## B2 CoZr
AM05 results
remark: not the ground state
N(E) within ~0.2 eV of E_F: 1.140 states/eV per atom
Fermi velocity averaged over the Fermi surface: 3.963 10⁵ m/s
near-E_F spin polarization: -9.62 %
highest spin magnetic moment among all atomic sites: 0.336 Bohr magnetons

## In2Ga2N3As (space group Pmm2), (010) biaxial strain, ε = +3.6%
optB86b-vdW results
N(E) within ~0.2 eV of E_F: 0.157 states/eV per atom

## CaAuAgGe2 (space group I-4m2)
DFT-PBEsol results
N(E) within ~0.2 eV of E_F: 0.293 states/eV per atom
Voigt–Reuss–Hill shear modulus: 28.82 GPa
Young's modulus E in the Hill approximation: 77.39 GPa
single-crystal elastic constant C11: 127.6 GPa
single-crystal elastic constant C12: 36.52 GPa
single-crystal elastic constant C13: 70.72 GPa

## rhodium monoboride (space group Immm)
DFT (LDA) results
N(E) within ~0.2 eV of E_F: 0.455 states/eV per atom
Fermi velocity averaged over the Fermi surface: 3.646 10⁵ m/s

## Hf2MnVPt4 (space group Cmmm)
AM05 results
N(E) within ~0.2 eV of E_F: 0.926 states/eV per atom
near-E_F spin polarization: -7.54 %
highest spin magnetic moment among all atomic sites: 3.396 Bohr magnetons

## ZnNiP (space group P4/nmm)
OFR2 results
N(E) within ~0.2 eV of E_F: 0.413 states/eV per atom

## NbPt2S3Se3 (space group P3m1)
r²SCAN+rVV10 results
N(E) within ~0.2 eV of E_F: 0.267 states/eV per atom

## Nb2MnRu (space group Fm-3m)
WC results
remark: doubtful
N(E) within ~0.2 eV of E_F: 1.030 states/eV per atom

## Zn5AgSi (space group P4/mmm)
DFT-HSE06 results
N(E) within ~0.2 eV of E_F: 0.191 states/eV per atom

## HfTa2N (space group P4/nmm), 2 GPa
r²SCAN+D3(BJ) results
N(E) within ~0.2 eV of E_F: 0.610 states/eV per atom

## LaCaCu2Ga2 (space group P-3m1), in the SrCaCu2Ga2 lattice
optB88-vdW results
N(E) within ~0.2 eV of E_F: 0.926 states/eV per atom

## orthorhombic platinum silicide (space group Pnma), uniaxial strain ε = +1% along [001]
mBEEF results
N(E) within ~0.2 eV of E_F: 0.225 states/eV per atom
strain energy per atom: 1.057 meV per atom
longitudinal stress in uniaxial tension (+) or compression (−): 2.218 GPa

## Nb3C2 (space group R3m)
optB88-vdW results
N(E) within ~0.2 eV of E_F: 0.572 states/eV per atom

## Yb2BiTe (space group R-3m)
rVV10+U results
remark: doubtful: it relaxed to a cell whose proportions differ from the given one's by over 8%
N(E) within ~0.2 eV of E_F: 0.414 states/eV per atom
Fermi velocity averaged over the Fermi surface: 4.987 10⁵ m/s

## FeIr2Rh (space group I-4m2), at 6 GPa
DFT (LDA) results
N(E) within ~0.2 eV of E_F: 1.178 states/eV per atom
Fermi velocity averaged over the Fermi surface: 4.318 10⁵ m/s
near-E_F spin polarization: -2.42 %
highest spin magnetic moment among all atomic sites: 1.033 Bohr magnetons

## PdRuGe (space group P6_3/mmc)
MS1 results
N(E) within ~0.2 eV of E_F: 0.741 states/eV per atom